First-principles data

We ran DD-r2SCAN on a mercury-for-hafnium substitution (Hg<sub>Hf</sub>) in monoclinic hafnium oxide (P2<sub>1</sub>/c, #14) (net spin 1 μB at charge -1 and 0 μB at charge -2) (remark: such values missed their lab check) and found that its vertical emission energy if radiative (electron capture at charge -1) is 3.78 eV and its vertical photoionization energy (electron release from charge -2) is 5.61 eV.